Formula & Space group & Method & Result \\
\hline
Co4 Ir3 Ni1 & C222, No. 21 & DFT (r2SCAN) & average distance between Ni and its 12 nearest neighbours 2.581 angstrom \\
Al2 Ni5 Pt3 & Pm, No. 6 & DFT (r2SCAN) & average distance between Ni and its 12 nearest neighbours 2.595 angstrom; average distance between Pt and its 12 nearest neighbours 2.625 angstrom \\
Fe3Ni3Ga2 & Fmmm & DFT (r2SCAN) & average distance between Ni and its 12 nearest neighbours 2.562 angstrom \\